Relaxed structures from a DFT study of the aqueous cleavage of the Si-N bond of Si(NH2)3-NH2 (a cluster model of silicon nitride) by NH3; 3 further explicit waters

They can include metastable forms and fragments. Learned potentials proposed many of the starting structures.

The reactants' complex (17 H, 5 N, 3 O and 1 Si atoms, singlet), relaxed in B3LYP-D4 in a continuum of water:
26
pbc="F F F"
N 2.813 1.252 0.519
Si 1.339 0.749 -0.197
N 0.275 0.56 1.169
N 1.018 1.889 -1.436
N 1.182 -0.782 -1.005
N -2.746 1.208 -0.819
O 0.593 -1.906 2.442
O -1.69 -2.83 1.024
O -1.612 -1.295 -1.299
H 3.604 1.507 -0.069
H 3.133 0.827 1.387
H 0.298 1.311 1.859
H -0.701 0.36 0.946
H 1.41 -2.312 2.116
H -0.887 -2.551 1.515
H 1.663 -0.879 -1.9
H 1.363 -1.614 -0.444
H -3.657 1.346 -1.261
H -2.127 1.933 -1.188
H 1.128 2.884 -1.253
H 0.57 -1.001 2.02
H -2.037 -0.407 -1.124
H -1.686 -2.279 0.206
H -2.872 1.412 0.176
H -0.639 -1.107 -1.281
H 0.267 1.725 -2.102

The products' complex (17 H, 5 N, 3 O and 1 Si atoms, singlet), relaxed in B3LYP-D4 in a continuum of water:
26
pbc="F F F"
N 1.144 0.232 -2.411
Si 0.17 0.403 -0.973
N -1.21 1.398 -2.115
N 0.29 1.846 0.001
N 0.55 -0.567 2.85
N 1.618 -0.418 0.105
O -0.925 -0.716 -0.569
O -0.319 -3.101 0.228
O -2.436 -0.181 1.48
H 0.026 -2.998 1.126
H 0.733 0.313 -3.337
H -1.997 1.697 -1.534
H -0.866 2.229 -2.606
H 1.071 1.989 0.636
H -0.053 2.743 -0.332
H 0.675 -1.422 3.395
H 0.783 0.211 3.471
H 2.511 0.081 0.071
H 1.324 -0.48 1.108
H -0.45 -0.49 2.639
H 1.803 -1.378 -0.199
H -2.378 0.773 1.629
H -0.534 -2.15 -0.078
H 1.913 -0.433 -2.434
H -1.84 -0.353 0.672
H -1.601 0.772 -2.823

An intermediate (17 H, 5 N, 3 O and 1 Si atoms, singlet), relaxed in B3LYP-D4 in a continuum of water:
26
pbc="F F F"
N -1.194 1.631 -0.685
Si -0.356 0.048 -0.935
N -0.852 -0.294 -2.561
N -1.165 -0.766 0.419
N 1.251 0.714 -0.63
N 0.717 -1.833 -1.072
O 0.248 -1.349 2.713
O 1.784 0.898 2.111
O -0.572 2.556 1.87
H -2.212 1.579 -0.757
H -0.9 2.369 -1.326
H -1.571 0.272 -3.003
H -0.719 -1.178 -3.044
H -1.964 -0.25 0.788
H 0.097 -2.636 -1.208
H 2.051 0.259 -1.067
H 1.327 1.715 -0.811
H 1.39 -1.853 -1.843
H 1.245 -2.016 -0.214
H -1.482 -1.716 0.228
H 0.705 -2.187 2.547
H -0.247 -1.147 1.858
H 1.347 0.093 2.469
H 1.643 0.801 1.126
H 0.244 2.055 2.077
H -0.816 2.234 0.95

An intermediate (17 H, 5 N, 3 O and 1 Si atoms, singlet), relaxed in B3LYP-D4 in a continuum of water:
26
pbc="F F F"
N 1.847 0.024 0.125
Si 0.416 -0.998 0.083
N -0.992 -0.497 0.942
N 0.453 -2.526 -0.734
N -0.22 -0.097 -1.519
N 1.05 -1.917 1.757
O 0.951 2.659 0.867
O -0.9 2.534 -1.022
O -3.185 1.537 -0.351
H 2.206 0.347 -0.773
H 2.642 -0.281 0.685
H -1.681 0.149 0.562
H -1.135 -0.654 1.934
H 0.926 -3.342 -0.357
H 0.369 -2.595 -1.745
H 0.448 -0.156 -2.294
H -1.087 -0.521 -1.862
H 1.945 -2.4 1.63
H 1.182 -1.261 2.533
H 0.382 -2.623 2.083
H 1.318 1.752 0.733
H 0.248 2.706 0.149
H -0.891 3.138 -1.778
H -0.432 0.934 -1.37
H -3.549 2.096 0.35
H -2.311 1.99 -0.629

An intermediate (17 H, 5 N, 3 O and 1 Si atoms, singlet), relaxed in B3LYP-D4 in a continuum of water:
26
pbc="F F F"
N -2.072 -0.383 -1.75
Si -0.798 -0.015 -0.631
N 0.631 0.859 -1.19
N -1.516 1.432 0.183
N 0.204 -1.727 -1.51
N -0.635 -0.96 0.862
O 2.572 1.075 0.816
O 0.315 2.398 2.047
O 1.881 -1.399 1.906
H -2.97 0.086 -1.667
H -2.143 -1.234 -2.298
H 0.49 1.865 -1.289
H 1.099 0.526 -2.031
H -1.708 2.216 -0.443
H 1.766 -1.41 2.868
H -0.303 -2.604 -1.366
H 0.336 -1.632 -2.52
H -0.894 -1.944 0.785
H -1.155 -0.572 1.649
H -2.391 1.241 0.676
H 1.92 0.974 0.065
H 2.486 0.218 1.29
H -0.364 2.059 1.388
H 1.156 2.011 1.726
H 1.133 -1.858 -1.102
H 0.959 -1.222 1.536
